Simulation summary

reaction IrCp(CO)2* → Ir(cyclo[CCHCHCHCH])(CO)2* + H* on Ir(211) precovered with 1.6 (Cp) per nm², 1.82 nm² cell by RPBE//rev-vdW-DF2 => reaction barrier measured from the adsorbed reactant 0.56 eV, transition-state energy relative to the gas-phase reactant -1.57 eV, transition-state destabilisation relative to the clean surface, both energies referenced to the gas (positive = less stable) 0.45 eV
surface reaction Mo(OH)Cl4_ads → MoCl4_ads + OH_ads on Mo5Si3(110), Si termination by rev-vdW-DF2 (remark: this method missed its lab check) => reaction barrier measured from the adsorbed reactant 0.28 eV
reaction Cu(dmap)2* → Cu(dmap)* + dmap* on Al-terminated θ-CuAl2(001) precovered with 2.7 CH3CH(CH2)CH3 per nm², 1.83 nm² cell, dmap: 1-dimethylamino-2-propoxide by rev-vdW-DF2 (remark: this method missed its lab check on clean surfaces' barriers; the surface itself rearranges; the layer rearranges into a higher form than its reference, and a lower one may exist; the search may have missed a lower arrangement of the layer) => reaction barrier measured from the adsorbed reactant 0.05 eV
dissociation of RuCl4* into RuCl3* and Cl* on the Al-terminated RuAl(100) surface precovered with 14.9 Al atoms/nm², 1.07 nm² cell by r²SCAN+rVV10//rev-vdW-DF2 (remark: the same calculation in rev-vdW-DF2 missed its lab check on clean surfaces' barriers; an adsorbed state may be short-lived; the saddle has no imaginary mode on a rigid slab; the layer is metastable; the saddle is mainly another motion than the bond's breaking; may be bound too weakly, as this method favours another spin) => reaction barrier measured from the adsorbed reactant 0.13 eV
reaction Ti(CH3)2Cp2* → Ti(cyclo[CCHCHCHCH])(CH3)2(Cp)* + H* on Si-terminated C54-TiSi2(111) precovered with 5.5 I per nm², 1.82 nm² cell by r²SCAN+rVV10//rev-vdW-DF2 (remark: the same calculation in rev-vdW-DF2 missed its lab check on clean surfaces' barriers; the surface itself rearranges; the layer rearranges into a higher form than its reference, and a lower one may exist) => reaction barrier measured from the adsorbed reactant 1.40 eV, transition-state energy relative to the gas-phase reactant 0.77 eV
SiH3CH3* → CH3* + SiH3* on hex. MoSi2(10-11) (Si-term.) by rev-vdW-DF2 (remark: this method missed its lab check) => reaction barrier measured from the adsorbed reactant 1.69 eV, transition-state energy relative to the gas-phase reactant 1.36 eV
the reaction Ru(hfac)2(CO)2* → Ru(hfac)2(CO)* + CO* on Ru(0001) precovered with 0.6 hfac per nm², 1.59 nm² cell, hfac: hexafluoroacetylacetonate by optB88-vdW//rev-vdW-DF2 (remark: the same calculation in rev-vdW-DF2 missed its lab check on clean surfaces' barriers; an adsorbed state may be short-lived) => reaction barrier measured from the adsorbed reactant 0.26 eV
the reaction CH3CHCH2* → CH3CHCH* + H* on Al-terminated D023-ZrAl3(110) by rev-vdW-DF2 (remark: this method missed its lab check) => reaction barrier measured from the adsorbed reactant 1.24 eV, transition-state energy relative to the gas-phase reactant 0.30 eV
the reaction AlClI3* → AlClI2* + I* on Al-terminated NiAl(100) by rev-vdW-DF2 (remark: this method missed its lab check; an adsorbate has partly split) => reaction barrier measured from the adsorbed reactant 0.03 eV
reaction Rh(acac)(cod)* → Rh(acac)* + cod* on Rh(111) precovered with 4.5 C2H5 per nm², 1.57 nm² cell, acac: acetylacetonate, cod: 1,5-cyclooctadiene by rev-vdW-DF2 (remark: this method missed its lab check on clean surfaces' barriers) => reaction barrier measured from the adsorbed reactant 2.51 eV, transition-state energy relative to the gas-phase reactant 1.74 eV
surface reaction AlI3(ads) → AlI2(ads) + I(ads) on Al/Sc-terminated Al3Sc(111) initially covered with N(CH3)2 at 4.3 per nm², 1.16 nm² cell by r²SCAN+rVV10//rev-vdW-DF2 (remark: the same calculation in rev-vdW-DF2 missed its lab check on clean surfaces' barriers; an adsorbed state may be short-lived; the layer rearranges into a higher form than its reference, and a lower one may exist) => reaction barrier measured from the adsorbed reactant 0.85 eV
the reaction MoH2(EtCp)2* → MoH(EtCp)2* + H* on Mo(110) precovered with 9.1 NH per nm², 1.75 nm² cell by r²SCAN+rVV10//rev-vdW-DF2 (remark: the same calculation in rev-vdW-DF2 missed its lab check on clean surfaces' barriers; the layer rearranges into a higher form than its reference, and a lower one may exist; an adsorbate's ring lies on the surface, and has nearly left its metal; the layer has a lower arrangement that the search missed; the barrier may be far too high, as the path may not begin at the reactant's lowest pose) => reaction barrier measured from the adsorbed reactant 0.37 eV
elementary step CH3N* + * → CH3* + N* on Ni2Al3(10-11) with Al termination by rev-vdW-DF2 (remark: this method missed its lab check) => reaction barrier measured from the adsorbed reactant 1.49 eV
the reaction Hf(cyclo[CCHCHCHCH])(NH)* → Hf(cyclo[CCHCHCHCH])* + NH* on Hf/N-terminated HfN(100) by RPBE//rev-vdW-DF2 => reaction barrier measured from the adsorbed reactant 2.33 eV
surface reaction H2O2_ads → OOH_ads + H_ads on single-crystal Pt(111) by RPBE//rev-vdW-DF2 => reaction barrier measured from the adsorbed reactant 0.76 eV, transition-state energy relative to the gas-phase reactant 0.81 eV
adsorbed CH2NH → adsorbed CH2N + adsorbed H on η2-CuAl(001) with Al/Cu termination, lattice axes labelled so that b < c < a by rev-vdW-DF2 (remark: this method missed its lab check) => reaction barrier measured from the adsorbed reactant 1.88 eV, transition-state energy relative to the gas-phase reactant -0.30 eV
Ti(CH3)Cl3(ads) → TiCl3(ads) + CH3(ads) on mixed-terminated (Si/Ti) Ti5Si3(0001) by r²SCAN+rVV10//rev-vdW-DF2 (remark: the same calculation in rev-vdW-DF2 missed its lab check; run without spin, with rev-vdW-DF2's change with spin added; the program warned about an electronic state; a stray imaginary mode, so a lower structure may lie near; it probably has a faster way to split) => reaction barrier measured from the adsorbed reactant 0.27 eV
dissociation of adsorbed SiH3N(CH3)2 into adsorbed SiH2N(CH3)2 and H on the Co/Si-terminated CoSi2(110) surface by RPBE//rev-vdW-DF2 (remark: an adsorbed state has a lower form, perhaps behind a barrier; it probably has a faster way to split; DFT didn't follow the whole path; the reactant is unbound in this method, so this means little) => reaction barrier measured from the adsorbed reactant 0.07 eV
the reaction COH* → OH* + C* on Si-terminated ZrSi2(021) (axes c < a < b) by optB88-vdW//rev-vdW-DF2 (remark: the same calculation in rev-vdW-DF2 missed its lab check) => reaction barrier measured from the adsorbed reactant 0.30 eV
surface reaction Si3H8_ad → SiH3SiHSiH3_ad + H_ad on Si-terminated Mo3Si(110) in the presence of 14.8 coadsorbed F per nm², 1.35 nm² cell by r²SCAN+rVV10//rev-vdW-DF2 (remark: the same calculation in rev-vdW-DF2 missed its lab check on clean surfaces' barriers; the surface itself rearranges; the layer rearranges into a lower form than its reference; it may split as it lands; counts from the reactant's rearranged layer; may include a further rebuilding of the surface) => reaction barrier measured from the adsorbed reactant 0.90 eV
surface reaction IrCl(CO)3* → Ir(CO)3* + Cl* over IrSi(011), Si-terminated, axes b < a < c, with a preadsorbed I density of 7.6 per nm², 1.57 nm² cell by r²SCAN+rVV10//rev-vdW-DF2 (remark: the same calculation in rev-vdW-DF2 missed its lab check on clean surfaces' barriers; the saddle has no imaginary mode on a rigid slab; the layer rearranges into a higher form than its reference, and a lower one may exist) => reaction barrier measured from the adsorbed reactant 2.24 eV, transition-state energy relative to the gas-phase reactant 1.54 eV
decomposition of AlCl2F* to AlCl2* + F* on Al/Ir-terminated IrAl(110) preloaded with 11.7 F/nm², 1.02 nm² cell by r²SCAN+rVV10//rev-vdW-DF2 (remark: the same calculation in rev-vdW-DF2 missed its lab check on clean surfaces' barriers; the surface itself rearranges; an adsorbed state may be short-lived; the layer has a lower arrangement that the search missed; the layer rearranges into a higher form than its reference, and a lower one may exist; may include a further rebuilding of the surface; only an estimate, as no saddle converged) => reaction barrier measured from the adsorbed reactant 1.64 eV